Calculated properties

At the HSE level, a Ge dangling bond (backed by two Ge and one O) near the interface of GeO2 on Ge(001) (0.9 Å into the Ge from interface 1, total charge 0, reaction: Ge• + HF → Ge-F + H) (remark: one path at one site in one model; the path dips below its end; not checked against measurements) shows an energy of the final state with respect to the neutral dangling bond plus free HF of 1.55 eV.